* reaction AlH(hfac)* → Al(hfac)* + H* on Ir(111), hfac: hexafluoroacetylacetonate: r²SCAN+rVV10//rev-vdW-DF2 (remark: this method puts whole depositions too far uphill; a bond is so stretched that an adsorbate may be little more than its pieces) energy of reaction with all species adsorbed separately 0.12 eV
* O2 adsorbed on 4H-SiC(0001), with one H on each top Si atom, coverage 1.02 per nm², intact: ωB97M-V//r²SCAN+rVV10 (remark: not checked against measurements; at best metastable, as a reacted form is lower in r2SCAN+rVV10) Ead (negative values indicate attraction to the surface) -0.09 eV
* Si, Sb-vacancy complex (V_Si–Sb_Si), charge 0, spin 1/2, about Cs symmetry, nucleus: Si with 3 Si at 2.34 to 2.35 Å, with the most spin: PBEsol on HSE06 geometries (remark: the ground state is unsure; the isotropic part lacks core polarization) isotropic ²⁹Si hyperfine parameter A_iso -240 MHz, anisotropic ²⁹Si hyperfine constant b (A∥ = a + 2b) -41.3 MHz
* I⁺ elimination from NOI⁺ in vacuum to yield NO: ωB97M-V//ωB97X-D3(BJ) (remark: not checked against measurements) 0 K dissociation energy 1.75 eV
* antipolar orthorhombic (Pbca) Hf0.5Zr0.5O2 with Si on 6.25% of the cation sites, stress-free, one quasi-random Hf15Zr15Si2O64 cell: r²SCAN+rVV10 average effective coordination number of O 3.2, mean bond length around O 2.092 Å
* electron-induced ion-pair dissociation of gaseous SnH2(C2H4) into C2H4⁺ and SnH2⁻: B2GP-PLYP-D3(BJ)//ωB97X-D3(BJ) (remark: not checked against measurements) reaction threshold energy from thermochemistry at 0 K 9.73 eV
* CaCu5 in P6/mmm: RPBE (remark: not checked against measurements) Fermi surface area (both spin channels included) 29.9 Å⁻², mean Fermi velocity vF 8.20 ×10⁵ m/s, DOS at EF 0.385 states/(eV atom)
* a-HfO2 (6.7 OH/nm²), reaction O-H* + Hf(MeCp)2Me2 → O-Hf(MeCp)Me2* + MeCpH (Hf(MeCp)2Me2 = dimethylbis(methylcyclopentadienyl)hafnium) at a full inhibitor layer of butanethiol (bound by BuSH + OH* → C4H9S* + H2O; 3.3 per nm²), 1.19 nm² cell: HSE06-D3(BJ)//r²SCAN+rVV10 (remark: not checked against measurements; a surface atom is drawn up, over an unknown barrier; one patch of a glass that a learned potential made) energy of the adsorbed products relative to the separated reactants 1.65 eV